According to RPBE ΔSCF on r2SCAN+rVV10 geometries, a C atom (bonded to H and 2 C, and to Ta of the surface; C-C 1.44 to 1.52 Å, C-surface Ta 2.37 Å; one of 4 alike) of intact adsorbed aniline on bare cubic TaN(100), distorted (coverage 0.65 per nm²) (remark: its lab check passed, but had no case like this; the thin slab distorts; the surface is metastable, as it has a lower form; the slab is probably too thin, so it may be 0.4 eV off) has a C 1s core-electron binding energy (CEBE) from E_F on a scale anchored to one measured line of 284.37 eV.

At the r2SCAN meta-GGA level, an In atom (bonded to 5 O and 1 H; to 5 O without the defect; 2.07 Å from the defect) at interstitial H (charge -1; as H on metal; nearest metals Zn at 1.7 Å, In at 2.1 Å, Ga at 2.2 Å, In at 3.2 Å and In at 3.7 Å) in amorphous In-Ga-Zn oxide (In:Ga:Zn = 4:1:1) (remark: not checked against measurements; a learned potential made the glass; usually not the lowest form at this charge; includes a lasting rearrangement of the glass; without the cell's charged background, about 0.2 eV higher per unit of positive charge; with the core hole its sign may differ) shows an initial-state In 1s core-level shift (CLS) from the mean In binding energy in the defect-free film of 0.27 eV and an initial-state chemical shift of the In 1s XPS binding energy from the same atom's defect-free value of 0.27 eV.

According to B2GP-PLYP-D3(BJ)//ωB97X-D3(BJ), e + ReCl3 → Cl + ReCl2+ + 2e (dissociative ionization, gas phase) (remark: not checked against measurements) has a reaction threshold energy from thermochemistry at 0 K of 12.14 eV.

At the PBEsol ΔSCF on r2SCAN+rVV10 geometries level, a C atom (bonded to 2 H, C and Al; one of 3 alike) of intact adsorbed AlEt3 on amorphous Si3N4 with areal densities of 4.3 × 10¹⁴ NH2/cm² and 4.3 × 10¹⁴ NH/cm² (adsorbate coverage of 0.86 per nm²) (remark: not checked against measurements; one small patch, and a learned potential made the glass; the surface is metastable, as it has a lower form) shows a C 1s binding energy shift relative to C bonded to 2 H, C and Al in gas-phase triethylaluminum of -2.48 eV.

According to ωB97M-V//ωB97X-D3(BJ), gaseous TaBr2⁺ (triplet, cation of: tantalum dibromide) (remark: the singlet is spin-contaminated, so the true gap is probably about twice this) has a triplet-to-singlet electronic energy change of 0.14 eV.

At the harmonic transition-state theory on optB88-vdW//rev-vdW-DF2 level, the dissociation of adsorbed AlH(CH3)2 into adsorbed AlH(CH3) and CH3 on mixed Al/Ni-terminated NiAl(110) precovered with 12.8 aluminum atoms per nm² (in-plane cell area 0.94 nm²) (remark: the same calculation in rev-vdW-DF2 missed its lab check on clean surfaces' barriers; an adsorbed state may be short-lived; the surface itself rearranges) shows a log10 of the reverse rate constant in s⁻¹ at 300 °C, per site at unit coverages of 10.0.

According to r2SCAN+rVV10, a 5-atom Au cluster on Ir(111) (lowest form found, unreacted with the surface) (remark: this method missed its lab check) has a cluster binding energy per atom vs. separated adatoms on the surface (positive = bound) of 0.22 eV, a formation energy per metal atom (reference: bulk metal) of 0.15 eV, a cohesive energy per atom of the adsorbed cluster, including its bonding to the surface, vs. free atoms (positive = bound) of 3.67 eV and a ΔE of fission into supported clusters of size 3 and 2 of 0.53 eV.

According to transition-state theory on r2SCAN+rVV10, MoCl5 adsorbed on a full inhibitor layer of trichloro(propyl)silane (bound by Si(nPr)Cl3 + H* → SiC3H7Cl2* + HCl; 2.7 per nm²), less one molecule per cell, on amorphous Al2O3 with 7.2×10¹⁴ OH/cm² (surface cell area 1.11 nm², p = 10 Pa) (remark: not checked against measurements; one patch of a glass that a learned potential made; the slab has a lower form; with estimated vibrations) has a log10(θ) at adsorption-desorption equilibrium for the intact molecule, 400 °C, reactions ignored of -4.0.

According to r2SCAN+rVV10, a full inhibitor layer of dichlorodimethylsilane (bound by SiMe2Cl2 + H* → SiC2H6Cl* + HCl) on methylated amorphous SiO2 with 2.8 Si-CH3/nm² and 1.4 OH/nm² (model of SiOCH) (A = 1.45 nm², θ = 0.7 molecules nm⁻²) (remark: another form might fill its gaps; one patch of a glass that a learned potential made; the slab may have a lower form; this layer may not form) has a mean silicon-oxygen bond length to the surface of 1.63 angstrom, a mean Q_Bader of a molecule's largest adsorbed fragment of 0.86 e and a Δμ_z of the cell relative to the uninhibited surface, with z along the outward normal and positive meaning positive end outward of 0.03 e Å.

According to r2SCAN-D4//PBE0-D3(BJ), the gas-phase reaction GaMe3 + H2O → GaMe2(OH) + CH4 (remark: not checked against measurements) has a ΔrH(298 K) of -91.0 kJ mol⁻¹.

At the LAK on r2SCAN geometries level, an O atom (bonded to 4 Zn; 2.83 Å from the defect) at an O vacancy holding two H (charge 0; as two H on metals; the missing O was bonded to 2 Ga and 1 Zn; nearest metals Zn at 1.9 Å, Ga at 1.9 Å, Ga at 2.1 Å, Ga at 3.0 Å and Ga at 3.1 Å) in In-Ga-Zn oxide (amorphous, 1:1:4 metal atomic ratio) (remark: such values missed their lab check; a learned potential made the glass; includes a lasting rearrangement of the glass; the sign means little, as η is near 1) shows a ¹⁷O quadrupole coupling C_Q (eQV_zz/h) of -1.22 MHz.

According to transition-state theory on optB88-vdW//r2SCAN+rVV10 (no better than guessing on published processes), the initial uptake of MoOCl4 with no inhibitor on bare Mo(110) versus bare amorphous Al2O3 (precursor pressure at the surface 10 Pa) (remark: r2SCAN+rVV10 missed its lab check on sticking probabilities; first steps on ideal surfaces, not a film's selectivity; one patch of a glass that a learned potential made; this approach missed its lab check on selectivity; uptake on Mo(110) may be too high) has a log10 of the uptake rate on Mo(110) over that on bare Al2O3 (250 °C) of 0.0, a log10 of the uptake rate on Mo(110) over that on bare Al2O3 (400 °C) of 0.0 and a log10 of the uptake rate on Mo(110) over that on bare Al2O3 (550 °C) of 0.1.

At the HSE06 on r2SCAN+rVV10 geometries level, 5-layer WS2 with AbA BcB AbA BcB AbA stacking (stacking written from the bottom layer up, anion sites capitalized) (remark: not checked against measurements) shows a computed VBM–CBM gap of 1.7 eV.

At the r2SCAN+rVV10 level, a substitutional niobium impurity at the boron site in hexagonal boron nitride shows a nearest-neighbour distance d_NN of Nb (neighbour: N), charge +2 of 1.87 angstrom, an off-center displacement of Nb (charge state +2) of 1.07 angstrom, a nearest-neighbour distance d_NN of Nb (neighbour: N), charge +1 of 1.92 angstrom, an off-center displacement of Nb (charge state +1) of 1.19 angstrom, a nearest-neighbour distance d_NN of Nb (neighbour: N), charge 0 of 1.97 angstrom and an off-center displacement of Nb (charge state 0) of 1.27 angstrom.

At the r2SCAN with semicore states level, a Ga atom (bonded to 4 O at 1.78 to 1.89 Å) in amorphous In-Ga oxide (In:Ga = 1:5) (defect-free, quenched sample 2) (remark: such values missed their lab check; a learned potential made the glass) shows a ⁷¹Ga quadrupole coupling C_Q (eQV_zz/h) of 14.3 MHz.

At the transition-state theory on r2SCAN+rVV10 level, one triplet O2 molecule in BPSG (Si28B6P4O75 model, Si:B:P = 14:3:2) (remark: not checked against measurements; the glass is a bond-switching model; the search can miss sites where the gas takes an electron or reacts; uncertain by an order of magnitude or more; a real film may be far more permeable) shows a common logarithm of the infinite-dilution permeability in mol m⁻¹ s⁻¹ Pa⁻¹ at T = 25 °C (median of 5 supercells) of -23.6, a common logarithm of the infinite-dilution permeability in mol m⁻¹ s⁻¹ Pa⁻¹ at T = 200 °C (median of 5 supercells) of -20.4, a common logarithm of the infinite-dilution permeability in mol m⁻¹ s⁻¹ Pa⁻¹ at T = 400 °C (median of 5 supercells) of -18.7 and a common logarithm of the infinite-dilution permeability in mol m⁻¹ s⁻¹ Pa⁻¹ at T = 900 °C (median of 5 supercells) of -16.9.

At the r2SCAN meta-GGA level, a substitutional technetium impurity at the silicon site in 4H-silicon carbide (P63mc) (at the k site of Si, total magnetic moment 2 μ_B for q = +1 and 1 μ_B for q = 0) (remark: such values missed their lab check) shows a ΔE_rel at q = +1, initial geometry q = 0 of 0.25 eV, a HR factor, q = +1, starting at the q = 0 geometry of 4.2, an effective harmonic phonon energy of the q = +1 potential energy curve in the +1/0 configuration coordinate diagram of 45 meV, a ΔE_rel at q = 0, initial geometry q = +1 of 0.23 eV, a HR factor, q = 0, starting at the q = +1 geometry of 4.0 and an effective harmonic phonon energy of the q = 0 potential energy curve in the +1/0 configuration coordinate diagram of 43 meV.

According to scalar-relativistic ωB97M-V, an isolated neutral Zr–Os atom pair (lowest state found, E(AB) − E(A) − E(B)) (remark: not checked against measurements) has a pair potential V(r) at r = 0.35 Å of 10224.0 eV, a pair potential V(r) at r = 0.4 Å of 7023.9 eV, a pair potential V(r) at r = 0.45 Å of 4923.9 eV, a pair potential V(r) at r = 0.5 Å of 3475.1 eV, a pair potential V(r) at r = 0.6 Å of 1845.5 eV and a pair potential V(r) at r = 0.7 Å of 1058.3 eV.

At the scalar-relativistic MP2 level, an isolated neutral Ti–Sn atom pair (lowest state found, E(AB) − E(A) − E(B)) (remark: not checked against measurements; less sure, as one determinant describes the pair poorly) shows a pair potential V(r) at r = 2.2 Å of 0.269 eV.

At the PBE0-D3(BJ)//ωB97X-D3(BJ) level, the gas-phase ion-pair formation e⁻ + Se(SiH3)Cl → Se(SiH3)⁺ + Cl⁻ + e⁻ (remark: not checked against measurements) shows a reaction threshold energy from thermochemistry at 0 K of 8.13 eV.

According to r2SCAN meta-GGA, a suspended 0.48 nm diameter [110]-oriented nanowire of ruthenium monosilicide (RuSi) (Pm-3m) (modeled as a periodic Ru3Si3 cell of 6 atoms) (remark: this method missed its lab check on elements' work functions; counted from a Fermi level inside its gap) has an electron work function of 4.40 eV.

According to transition-state theory on ωB97M-V//PBE0-D3(BJ), the gas-phase reaction In(vinyl)Cl2 → InHCl2 + C2H2 (remark: not checked against measurements) has a common logarithm of the unimolecular rate coefficient in the high-pressure limit (s⁻¹), 200 °C of -15.2, a common logarithm of the unimolecular rate coefficient in the high-pressure limit (s⁻¹), 300 °C of -10.1 and a common logarithm of the unimolecular rate coefficient in the high-pressure limit (s⁻¹), 400 °C of -6.6.

At the HSE06 hybrid DFT level, Ni on Al's site in YAG (Y3Al5O12) (Ia-3d) (on the 16a site with 6 O neighbours at a mean 1.92 Å) (remark: this method missed its lab check on levels) shows an emission bandwidth at 300 K for electron capture by a center of charge 0 of 0.83 eV.

At the HSE06 hybrid DFT level, defect complex V_O + 2 H near the heterointerface of an amorphous Al2O3 film on amorphous In3GaZn2O8 (2.6 Å from interface 1 on the amorphous In3GaZn2O8 side) (remark: one site in one model; shallow levels aren't counted; the passivant doesn't stay bonded at the defect; the defect moves or rebonds away from this site; includes a wider rearrangement of the stack) shows a q(E_F = E_VBM), a-In3GaZn2O8 of 4 e and a stable charge state with the Fermi level at the conduction band minimum of a-In3GaZn2O8 of 2 e.

According to r2SCAN meta-GGA, interstitial H (charge 0; as H on metal; nearest metals Zn at 1.7 Å, Ga at 2.0 Å, Zn at 3.3 Å, Zn at 3.7 Å and In at 3.7 Å) in low-density non-crystalline InGaZnO4 (mass density 4.75 g/cm³) (remark: not checked against measurements; a learned potential made the glass; the structure isn't a minimum in HSE06; this form is never the stable one in HSE06) has an overall ESR hyperfine broadening from In, Ga and H nuclei (standard deviation σ) of 14.5 mT, a standard deviation of the complete electron paramagnetic resonance line shape from hyperfine coupling to all indium, gallium and hydrogen nuclei but the single largest contributor of 11.3 mT and a spin-density participation ratio normalised to a cell of about 170 atoms of 0.042.

According to rev-vdW-DF2//r2SCAN+rVV10, the reaction Cd* + 2 F* + 2 CH4(g) → Cd vacancy + Cd(CH3)2(g) + 2 HF(g) at a top Cd atom (originally bonded to 7 F) on (111) facet of CdF2 (surface area of 1.50 nm² per cell) (remark: r2SCAN+rVV10 missed its lab check on which materials etch) has a net reaction energy per atom removed of 5.14 eV.

At the rev-vdW-DF2 level, the band of the Hf-N stretch of N bonded to two C and Hf (mixed with the rock of CH3 bonded to N; 2 modes per cell) at the reacting site after the step O-H* + Hf(NMe2)4 → O-Hf(NMe2)3* + HNMe2 on Ge(100)-(2×1), with one OH and one H on each dimer, and every OH on the same side of the row (1.3 nm² cell) (remark: the product may have lower forms) shows a d_avg of the bonds involved in the stretching mode of 2.057 angstrom.

According to DD-PBE0, diffusion of the pair of substitutional Ge and a vacancy on Si sites along the Σ5 (210)[001] symmetric tilt grain boundary in diamond-cubic Si (with charge 0) (remark: not checked against measurements) has a segregation energy ΔE_seg measured from the same defect in the bulk Si lattice (negative = attractive) of -1.83 eV.

At the PBEsol + a wind-force scattering model level, the jump of one solute Al atom into a neighboring Ru vacancy in Ru (P63/mmc) (2.7 Å jump with fractional vector 1, 1, 0) (remark: the same calculation in r2SCAN missed its lab check; its sign is often wrong in transition metals) shows an electromigration wind-force coefficient K, Z*_wind × ρ, with j parallel to the jump vector (negative = force in the direction of electron flow) of 65 μΩ·cm.

According to PBE0-D3(BJ)/SMD//B3LYP-D4 with 12 explicit outer waters, the acid dissociation [WO2(C2H4O2)(OH)2(H2O)] ⇌ [WO2(C2H3O2)(OH)2(H2O)]⁻ + H⁺ in water (ligand, in any protonation state: acetate) (remark: the same calculation in ωB97M-V/SMD missed its lab check; the method's mean absolute error on like measurements is 2.2 log units) has a pKa (25 °C) of 1.9.

According to r2SCAN+rVV10, an M-phase (P21/c) HfO2 (-111) film with 8 layers of metal ions and vacuum on both sides (H2O coverage of 4 per 44 Å² on each side) (remark: not checked against measurements) has an average cation Bader charge in cation layer 1 from the surface (averaged over both surfaces) of 2.66 e, an average cation Bader charge in cation layer 2 from the surface (averaged over both surfaces) of 2.66 e, an average cation Bader charge in cation layer 3 from the surface (averaged over both surfaces) of 2.66 e and an average cation Bader charge in cation layer 4 from the surface (averaged over both surfaces) of 2.66 e.

At the r2SCAN+rVV10 level, Pb adatom on free-standing 1H-MoSe2 monolayer with a MoSe_6 vacancy, one Mo removed with all six nearest Se (initial adsorption site, periodic layer of 74 atoms per supercell) shows a HOMO energy relative to the vacuum level on the atom's side of -5.47 eV and an energy of the lowest unoccupied state referenced to the atom-side vacuum level of -5.03 eV.